Simulation summary

Cl/Mo(100) at a coverage of 7.6 atoms/nm², recoil ejection of Cl from the surface, kick along the outward normal to the Cl atom, which has 2 Cl-Mo bonds to the surface and is outermost, 0.79 nm² cell at 0 K
functional: r2SCAN
⟨d(Cl-Mo)⟩ to the surface before the kick: 2.46 angstrom
Bader partial charge on the recoil chlorine atom before it is kicked: -0.53 e
mean partial charge from Bader analysis on the molybdenum attached to it before momentum transfer: 0.39 e